Calculations on orthorhombic Ge1 La2 N2 Rh2 Si1 [Imma, no. 74] with DFT-PBEsol yield a density of states within about 0.4 eV of the Fermi level of 0.370 states/eV per atom.
Calculations on cubic Al1 Co1 Mn1 Rh1 [P-43m, no. 215] with DFT (LDA) yield a density of states within about 0.4 eV of the Fermi level of 0.698 states/eV per atom, a spin polarisation near the Fermi level of 65.36 %, a largest spin moment on one atom of 2.872 μB and an energy relative to the F-43m order of 45.98 meV/atom.
Calculations on ScNbRu [Pmmm] with DFT (LDA) yield a density of states within about 0.4 eV of the Fermi level of 0.832 states/eV per atom.
With DFT-HSE06, we obtain for TaPtSi [Pnma] (+1.5% biaxial strain in the (001) plane, other dimensions held) a density of states within about 0.4 eV of the Fermi level of 0.396 states/eV per atom, an energy relative to the unstrained cell of 10.73 meV/atom and a mean in-plane stress, positive in tension of 7.382 GPa.
Calculations on trigonal Pt2 S1 Se5 V1 [P3m1, no. 156] (AFM, alternating (10-10) planes) with DFT-HSE06 yield a density of states within about 0.4 eV of the Fermi level of 0.251 states/eV per atom and a largest spin moment on one atom of 1.792 μB.
With DFT-HSE06, we obtain for BaZn2 [Imma] a density of states within about 0.4 eV of the Fermi level of 0.601 states/eV per atom, a shear modulus (Hill average) of 7.33 GPa, a Young's modulus (Hill average) of 20.18 GPa, a Poisson's ratio (Hill average) of 0.376, a longitudinal speed of sound in a polycrystal of 2.589 km/s and a transverse speed of sound in a polycrystal of 1.155 km/s.
Calculations on Co10CuPd [P-6m2] with DFT-PBEsol yield a density of states within about 0.4 eV of the Fermi level of 0.903 states/eV per atom and a largest spin moment on one atom of 1.795 μB.
With DFT-PBEsol, we obtain for CoPd7Pt [Imm2] (spins alternating (110) planes) a density of states within about 0.4 eV of the Fermi level of 1.496 states/eV per atom and a largest spin moment on one atom of 2.175 μB.
Calculations on hexagonal C1 Co2 Sc1 [P6222, no. 180] (at a pressure of 7.5 GPa) with DFT (LDA) yield a density of states within about 0.4 eV of the Fermi level of 0.854 states/eV per atom.
With DFT-r2SCAN, we obtain for tetragonal P1 Pt8 Sc2 [P4/mmm, no. 123] (at a pressure of 3 GPa) a density of states within about 0.4 eV of the Fermi level of 0.364 states/eV per atom.
Calculations on rhombohedral Ni6 Zr7 [R-3m, no. 166] with optPBE-vdW yield a density of states within about 0.4 eV of the Fermi level of 1.054 states/eV per atom.
Calculations on tetragonal Cu2 Ni1 Pd9 [P4/mmm, no. 123] with DFT-PBEsol yield a density of states within about 0.4 eV of the Fermi level of 1.270 states/eV per atom, a spin polarisation near the Fermi level of -17.96 % and a largest spin moment on one atom of 0.737 μB.
With AM05, we obtain for Hf4GaSe8 [F-43m] (on the lattice of Hf4GaS8) a density of states within about 0.4 eV of the Fermi level of 0.367 states/eV per atom.
Calculations on hexagonal Au1 Mn3 W2 [P63/mmc, no. 194] with DFT-PBEsol yield a density of states within about 0.4 eV of the Fermi level of 1.192 states/eV per atom, a spin polarisation near the Fermi level of 25.26 %, a shear modulus (Hill average) of 73.28 GPa, a Young's modulus (Hill average) of 203.0 GPa, an elastic constant C11 of 385.5 GPa and an elastic constant C12 of 286.6 GPa.
Calculations on rhombohedral C7 Si2 Sn5 [R3m, no. 160] with TM yield a density of states within about 0.4 eV of the Fermi level of 0.251 states/eV per atom.
With optB88-vdW, we obtain for CrZn12 [Im-3] (remark: not the ground state) a density of states within about 0.4 eV of the Fermi level of 0.418 states/eV per atom, a spin polarisation near the Fermi level of 0.27 % and a largest spin moment on one atom of 2.602 μB.